DFT results

Task: estimate the PBEsol on HSE06 geometries result for an As dangling bond (backed by one Al, one Ga and one In) with added OH (charge -2; 0.1 Å into the In0.5Ga0.5As from the interface; nearest its centre are H at 1.2 Å, O at 1.3 Å and Al at 1.6 Å) in a stack of As-terminated In₀.₅Ga₀.₅As(001) capped with Al₂O₃ (remark: atoms' shifts narrowly missed their lab check; one small model of the interface; the alloy is an ordered stand-in; the passivant doesn't stay bonded at the defect; the defect has rebonded away from its first site).
Answer: initial-state shift in the 2p binding energy of one aluminum atom caused by the defect centered 1.6 Å away -0.73 eV, initial-state shift in the 3d binding energy of one arsenic atom caused by the defect centered 2.3 Å away -1.08 eV, initial-state shift in the 1s binding energy of one oxygen atom caused by the defect centered 2.5 Å away -0.53 eV, initial-state shift in the 1s binding energy of one oxygen atom caused by the defect centered 3.0 Å away -0.75 eV, initial-state shift in the 2p binding energy of one gallium atom caused by the defect centered 3.1 Å away -0.43 eV and initial-state shift in the 1s binding energy of one oxygen atom caused by the defect centered 3.1 Å away -0.60 eV

Task: estimate the PBEsol on HSE06 geometries result for an O vacancy with added 2 F (charge 0; 1.8 Å into the amorphous Al2O3 from the interface; nearest its centre are F at 1.1 Å, F at 1.6 Å and Al at 2.0 Å) in a stack of amorphous SiO₂ with an amorphous Al₂O₃ overlayer (remark: atoms' shifts narrowly missed their lab check; one small model of the interface; includes a wider rearrangement of the stack).
Answer: initial-state shift in the 2p binding energy of one aluminum atom caused by the defect centered 3.0 Å away 0.27 eV, initial-state shift in the 1s binding energy of one oxygen atom caused by the defect centered 3.0 Å away 0.13 eV, initial-state shift in the 1s binding energy of one oxygen atom caused by the defect centered 3.1 Å away -1.29 eV, initial-state shift in the 1s binding energy of one oxygen atom caused by the defect centered 3.2 Å away 0.02 eV, initial-state shift in the 1s binding energy of one oxygen atom caused by the defect centered 3.3 Å away -0.15 eV and initial-state shift in the 1s binding energy of one oxygen atom caused by the defect centered 3.6 Å away 0.06 eV